First-principles data

| Crystal | System | Functional | Remark | Internuclear distance r between the attacked silicon and the leaving oxygen [Å] | Distance between the attacked Si and the F of the molecule [Å] | Distance between the F of the molecule and the transferred H [Å] | Interatomic distance between the departing O and the migrating H [Å] |
|---|---|---|---|---|---|---|---|
| amorphous organosilicate dielectric (SiCOH) averaging 0.67 methyl groups per silicon atom (simulated as Si27C18O45H54) | reaction Si-O + HF → Si-F + H-O of one molecule with one Si-O bond, reactant complex, for one Si–O bond (1.63 Å, Si–O–Si angle 134°) chosen for a low-lying TS, with 3 O and 1 C around the attacked Si and 2 Si around the leaving O | r2SCAN+rVV10 | the glass is a bond-switching model | 1.63 | 3.74 | 0.96 | 3.51 |